Calculated properties

Al3InAs4 in No. 215, interstitial F (F_i), ordered structure, atoms exchanged with the bulk elements by HSE06 (remark: a lower state may be missing; not checked against measurements) => defect formation energy E^f for a mid-gap Fermi level -2.90 eV, lowest-formation-energy charge state at midgap -1 e, defect formation energy ΔH_D,q (q = +1, E_F = E_V) -2.42 eV, defect formation energy ΔH_D,q (q = -1, E_F = E_V) -1.82 eV
B3 AlP, interstitial Ag (Ag_i), atoms exchanged with reservoirs of the pure elements by HSE06 (remark: a lower state may be missing; not checked against measurements) => defect formation energy E^f for a mid-gap Fermi level 1.90 eV, lowest-formation-energy charge state at midgap 1 e, defect formation energy ΔH_D,q (q = +1, E_F = E_V) 0.76 eV
Aurivillius-phase Ta2Bi2SrO9 in No. 36, Ba incorporated on the Ta sublattice (BaTa), atoms exchanged with reservoirs of the pure elements by r2SCAN with HSE06 band edges (remark: not converged with the cell's size; not checked against measurements) => defect formation energy E^f for a mid-gap Fermi level 7.53 eV, lowest-formation-energy charge state at midgap -3 e
cubic BAs in F-43m, Cd on B's site, with the pure elements as reservoirs by rev-vdW-DF2 with HSE06 band edges (remark: not converged with the cell's size; not checked against measurements) => defect formation energy E^f for a mid-gap Fermi level 3.61 eV, lowest-formation-energy charge state at midgap -1 e
YAG (Al5Y3O12), Be incorporated on the Y sublattice (BeY), atoms exchanged with reservoirs of the pure elements by HSE06 (remark: a hybrid suits this metal reservoir poorly; not checked against measurements) => defect formation energy E^f for a mid-gap Fermi level 5.80 eV, lowest-formation-energy charge state at midgap -1 e, defect formation energy ΔH_D,q (q = 0, E_F = E_V) 7.63 eV, defect formation energy ΔH_D,q (q = -1, E_F = E_V) 8.94 eV
BiSbTe3 in No. 10, Cd incorporated on the Bi sublattice (CdBi), ordered structure, atoms exchanged with the bulk elements by HSE06 (remark: an unsure finite-size correction; not checked against measurements) => defect formation energy E^f for a mid-gap Fermi level -0.36 eV, lowest-formation-energy charge state at midgap -1 e, defect formation energy ΔH_D,q (q = -1, E_F = E_V) -0.05 eV
Al7GaN8 in No. 8, Sr incorporated on the Ga sublattice (SrGa), ordered structure, atoms exchanged with the bulk elements by rev-vdW-DF2 with HSE06 band edges (remark: not converged with the cell's size; not checked against measurements) => defect formation energy E^f for a mid-gap Fermi level 2.99 eV, lowest-formation-energy charge state at midgap -1 e
GeSi3 in No. 115, Ce incorporated on the Si sublattice (CeSi), ordered alloy, Wyckoff 2g, site coordination 2 Si + 2 Ge, d_avg = 2.38 Å, all Δμ = 0 vs. the pure elements by HSE06 (remark: a hybrid suits this metal reservoir poorly; not checked against measurements) => defect formation energy E^f for a mid-gap Fermi level 1.57 eV, lowest-formation-energy charge state at midgap 0.00 e, defect formation energy ΔH_D,q (q = +1, E_F = E_V) 1.14 eV, defect formation energy ΔH_D,q (q = 0, E_F = E_V) 1.57 eV, defect formation energy ΔH_D,q (q = -1, E_F = E_V) 2.08 eV
CdMg3Te4 in No. 215, Pt incorporated on the Mg sublattice (PtMg), ordered structure, atoms exchanged with the bulk elements by r2SCAN+rVV10 with HSE06 band edges (remark: not checked against measurements) => defect formation energy E^f for a mid-gap Fermi level 3.50 eV, lowest-formation-energy charge state at midgap 0.00 e
luzonite AlGa3As4, N incorporated on the As sublattice (NAs), ordered structure, atoms exchanged with the bulk elements by r2SCAN with HSE06 band edges (remark: not checked against measurements) => defect formation energy E^f for a mid-gap Fermi level 1.03 eV, lowest-formation-energy charge state at midgap 0.00 e
hexagonal CdS, Er incorporated on the Cd sublattice (ErCd), atoms exchanged with reservoirs of the pure elements by rev-vdW-DF2 with HSE06 band edges (remark: the guest's 4f shell is frozen; not checked against measurements) => defect formation energy E^f for a mid-gap Fermi level -3.03 eV, lowest-formation-energy charge state at midgap 1 e
AlGa3P4 in No. 215, interstitial Mg (Mg_i), ordered structure, atoms exchanged with the bulk elements by HSE06 (remark: a lower state may be missing; not checked against measurements) => defect formation energy E^f for a mid-gap Fermi level 1.66 eV, lowest-formation-energy charge state at midgap 2 e, defect formation energy ΔH_D,q (q = +2, E_F = E_V) -0.63 eV, defect formation energy ΔH_D,q (q = 0, E_F = E_V) 2.96 eV